crystal  symmetry  method  remark  formation energy from the elements [eV per atom]
hexagonal Y-Rh-Zn compound YRh2Zn3  P6/mmm  GGA-PBEsol  -  -0.53
tetragonal Sr-Pt-Li-Sn compound Sr2Pt3LiSn4  P-4m2  PET-OMat-S (machine-learned potential)  -  -0.72
tetragonal hafnium antimonide (Hf3Sb4)  I4/mmm  r2SCAN meta-GGA  -  -0.44
hexagonal manganese tungsten carbide (MnWC2)  P63/mmc  SevenNet-0 (machine-learned potential)  -  0.09
CsK2Au3Sb2  R-3m  WC  -  -0.46
cubic Ti-Co-Pt-Al compound TiCoPtAl  F-43m  RPA@PBEsol  doubtful: it includes the strain energy of another functional's geometry  -0.77
tetragonal As2O2Te  I4/mmm  SevenNet-0 (machine-learned potential)  doubtful: it relaxed to a cell whose proportions differ from the given one's by over 8%  -0.48
CoNiAs  P4/nmm  OFR2  -  -0.23